formula & space group & case & functional & remark & result & experiment \\
\hline
K2AlBZrO6 & R3m & - & DFT (PBE) & - & volume 14.6 Å³ per atom & - \\
AgCrS2 & R3m & -4.5% biaxial strain in the (0001) plane & revPBE & - & net moment 0.75 μB per atom & - \\
cuprite-type disilver oxide & - & - & LDA+U & - & lowest optical phonon at the zone centre (negative if imaginary) 40.17 cm⁻¹ & - \\
Pb2FeNbO6 & Pmm2 & spins ferromagnetic & DFT (PBEsol) & - & energy of formation -1.74 eV per atom & - \\
rhombohedral Ge2Mg3O8Zn & R-3m, No. 166 & - & PBEsol+D3(BJ) & - & theoretical smallest direct gap 2.251 eV & - \\
trigonal molybdenum nickel phosphide (MoNiP2) & P-3m1, No. 164 & - & PET-OMat-S (machine-learned potential) & - & lowest optical phonon at the zone centre (negative if imaginary) 153.1 cm⁻¹ & - \\
tetragonal dimagnesium silicate (Mg2SiO4) & I4/mmm, No. 139 & at a pressure of 5 GPa & HSE06@PBE & - & theoretical smallest direct gap 6.215 eV & Mg2SiO4 (forsterite, Pnma) at ambient pressure: band gap 8.7 eV (300 K, normal-incidence specular reflectance) \\
tetragonal As2In4NP & P-42m, No. 111 & - & WC & doubtful: it includes the strain energy of another functional's geometry & energy of formation -0.03 eV per atom & - \\